Simulation summary

With r²SCAN+rVV10, we obtain for (0001)-oriented wurtzite AlN between short-circuited (110)-oriented IrAl electrodes (8 cation planes thick, CsCl-type IrAl strained to fit the film, abrupt single-domain model, polarized from bottom to top, with one N moved from the film's outermost layer into the electrode at the top interface, one per 83 Å², neutral cell) (remark: not checked against measurements; the electrode is strained by up to 5.8%) a relaxed vacancy–N nearest-neighbor distance of 2.90 Å, a relaxed vacancy–Ir nearest-neighbor distance of 2.66 Å, a relaxed vacancy–Al nearest-neighbor distance of 1.75 Å, a distance from the moved N to the nearest Ir (after relaxation) of 2.06 Å and a distance from the moved N to the nearest Al (after relaxation) of 1.86 Å.